ZrCoGe in Pnma was studied in HSE06 hybrid DFT, where its volume equals 15.2 Å³/atom.
Sn5STe4 in Imm2 was studied in PET-MAD-S 1.6 (machine-learned potential), where its volume equals 31.6 Å³/atom.
Within r2SCAN meta-GGA, Al₄AsSb₃ in I4̄2m is found to have a volume of 27.7 Å³/atom.
Within DFT-LDA, Co₃Pt₅ in P4/mmm is found to have a volume of 13.1 Å³/atom.